Calculated properties

formula & symmetry & theory & remark & E$_{form}$ [eV atom⁻¹] \\
\hline
W$_2$CSi & Pmm2 & LAK & doubtful: it includes the strain energy of another functional's geometry & 0.25 \\